Formula & System & Theory & Remark & Result \\
\hline
gold at the coincidence-lattice interface of molybdenum (110) with the nitrogen-terminated (111) face of TiN & substituting for Mo 2.9 Å from the interface plane, one solute atom per 0.98 nm², matched at 14:13 surface cells, rotated by 0.8°, TiN strained by 0.2% and -2.7% & DFT-r2SCAN & not checked against measurements; an idealized interface, with no sites tried inside the TiN & ΔE_seg (bulk Mo substitutional reference, negative = exothermic segregation) -0.79 eV \\
In-segregated Mo(110)/Ru(0001) coincidence interface & one solute atom per 1.05 nm², matched at 15:16 surface cells, rotated by 24.7°, Ru strained by 3% and 0.9% & DFT-r2SCAN & not checked against measurements; an idealized interface, with no sites tried inside the Ru & impurity segregation energy from substitutional solution in bulk molybdenum, energetically most favourable site (negative if bound) -0.49 eV \\
Rh at the Σ9 (114)[1-10] symmetric tilt grain boundary in bcc Mo & substituting on the most open Mo site, one solute atom per 0.84 nm² & DFT-r2SCAN & this method missed its lab check & ΔE_seg (bulk Mo substitutional reference, negative = exothermic segregation) -0.66 eV \\
interfacial Zr in the Mo(110)/two-layer graphene coincidence supercell & substituting on the most compressed Mo site, one solute atom per 1.12 nm², matched at 16:22 surface cells, rotated by 6.2°, graphene strained by -0.1% and -2.6% & r²SCAN+rVV10 & not checked against measurements; an idealized interface, with no sites tried inside the graphene & ΔE_seg (bulk Mo substitutional reference, negative = exothermic segregation) -0.79 eV \\